Calculated properties

| formula | space group | system | functional | remark | result | experimental value |
|---|---|---|---|---|---|---|
| OsBaN₃ | Pmc2₁ | on the lattice of BaFeN3 | r²SCAN | - | mean distance to the closest neighbouring atom 1.761 Å; Os-site bond length averaged over the 3 nearest neighbours 1.846 Å | - |
| wurtzstannite copper zinc tin sulfide | - | +2.4% biaxial strain in the (010) plane, other dimensions held | HSE06 | - | mean distance to the closest neighbouring atom 2.377 Å; shortest Cu nearest-neighbour distance 2.362 Å; longest Cu bond length in the first coordination shell 2.383 Å | - |
| Tl2PbBr4 | C2/m | -3.6% uniaxial strain along [100], other dimensions held | HSE06 | - | mean distance to the closest neighbouring atom 3.119 Å; shortest Br nearest-neighbour distance 2.992 Å; longest Br bond length in the first coordination shell 3.705 Å | - |
| ordered FeS₀.₂₅Te₀.₇₅ | P4mm | +4.5% biaxial strain in the (001) plane, other dimensions held | rev-vdW-DF2 | - | mean distance to the closest neighbouring atom 2.420 Å; shortest Te nearest-neighbour distance 2.493 Å; longest Te bond length in the first coordination shell 2.592 Å | - |
| Hf5Fe4Au | P4/mmm | on the lattice of Ti5Fe4Au | PBEsol | - | mean distance to the closest neighbouring atom 2.559 Å; d_avg (Hf site to first-shell neighbours) 2.535 Å | - |
| ZnEuSbF | P4/nmm | +1.5% shear strain between [001] and [100] | PBEsol | - | mean distance to the closest neighbouring atom 2.600 Å; shortest Sb nearest-neighbour distance 2.701 Å; longest Sb bond length in the first coordination shell 2.720 Å | - |
| Ge2Cd2SeTe3 | P3m1 | on the lattice of Ge2Zn2SeTe3 | r2SCAN+rVV10 | - | mean distance to the closest neighbouring atom 2.733 Å; Cd-site bond length averaged over the 3 nearest neighbours 2.686 Å | - |
| Al₁₂Rh₃Ir | Imm2 | +3.6% shear strain between [100] and [001] | r²SCAN | - | mean distance to the closest neighbouring atom 2.495 Å; shortest Rh nearest-neighbour distance 2.435 Å; longest Rh bond length in the first coordination shell 2.870 Å | - |
| krypton | Fm3̄m | - | HSE06+D3 | doubtful: two programs disagree under rVV10 | mean distance to the closest neighbouring atom 4.274 Å; lattice constant a 6.044 Å; Kr-site bond length averaged over the 12 nearest neighbours 4.274 Å | a = 5.72 Å (fcc) |
| Si2H4O2SSe | Pc | on the lattice of Ge2H4O2SSe | r2SCAN+rVV10 | - | mean distance to the closest neighbouring atom 1.593 Å; Si-site bond length averaged over the 2 nearest neighbours 1.474 Å | - |
| Ta4Pd4AgAu3 | C2 | on the lattice of V4Pd4AgAu3 | PBEsol | - | mean distance to the closest neighbouring atom 2.722 Å; Ta-site bond length averaged over the 12 nearest neighbours 2.745 Å | - |
| SrRh4P3 | P4/mmm | +2.4% shear strain between [110] and [001] | r²SCAN | - | mean distance to the closest neighbouring atom 2.432 Å; shortest P nearest-neighbour distance 2.312 Å; longest P bond length in the first coordination shell 2.428 Å | - |
| lithium metagermanate | Cmc2₁ | on the lattice of Li2SiO3 | r²SCAN | - | mean distance to the closest neighbouring atom 1.772 Å; Ge-site bond length averaged over the 4 nearest neighbours 1.757 Å | - |
| Pt₃Cu₃Rh₂ | C222 | on the lattice of Rh2Ir3Pt3 | r²SCAN | - | mean distance to the closest neighbouring atom 2.707 Å; Cu-site bond length averaged over the 12 nearest neighbours 2.732 Å | - |
| COSe | R3m | on the lattice of COS | r2SCAN+D3(BJ) | - | mean distance to the closest neighbouring atom 1.338 Å; d_avg (Se site to first-shell neighbours) 1.701 Å | - |
| orthorhombic nickel germanide | - | +2.4% shear strain between [100] and [001] | r²SCAN | - | mean distance to the closest neighbouring atom 2.325 Å; shortest Ni nearest-neighbour distance 2.307 Å; longest Ni bond length in the first coordination shell 2.840 Å | - |
| Co₃MoSi₅ | P3m1 | on the lattice of MoPt3Si5 | r²SCAN | doubtful: a control may not isolate what it is meant to, or may not be quite as described | mean distance to the closest neighbouring atom 2.345 Å; Co-site bond length averaged over the 8 nearest neighbours 2.509 Å | - |
| Ni₃PtPd₂ | R3̄m | on the lattice of Co2PtNi3 | PBEsol | - | mean distance to the closest neighbouring atom 2.461 Å; Pd-site bond length averaged over the 12 nearest neighbours 2.536 Å | - |
| Al₂V₅C₃ | R3̄m | +3% shear strain between [1-100] and [11-20] | r²SCAN | - | mean distance to the closest neighbouring atom 2.142 Å; shortest V nearest-neighbour distance 1.976 Å; longest V bond length in the first coordination shell 2.095 Å | - |
| P₂TeSe₈ | C2/m | on the lattice of P2TeS8 | HSE06+D3 | - | mean distance to the closest neighbouring atom 2.217 Å; d_avg (Se site to first-shell neighbours) 2.214 Å | - |
| V2W4C3N3 | P3m1 | on the lattice of Nb2W4C3N3 | r²SCAN | - | mean distance to the closest neighbouring atom 2.186 Å; V-site bond length averaged over the 6 nearest neighbours 2.212 Å | - |
| Au₂Rb₂Cs₂PAs | Pm | on the lattice of Cs2Rb2Ag2PAs | r²SCAN | - | mean distance to the closest neighbouring atom 3.022 Å; Au-site bond length averaged over the 2 nearest neighbours 2.460 Å | - |
| GeSe2 | R-3m | on the lattice of HfSe2 | r2SCAN+D3(BJ) | - | mean distance to the closest neighbouring atom 2.606 Å; Ge-site bond length averaged over the 6 nearest neighbours 2.606 Å | - |
| Au₄Hf | I4/m | on the lattice of TiAu4 | r²SCAN | - | mean distance to the closest neighbouring atom 2.820 Å; Hf-site bond length averaged over the 12 nearest neighbours 2.872 Å | - |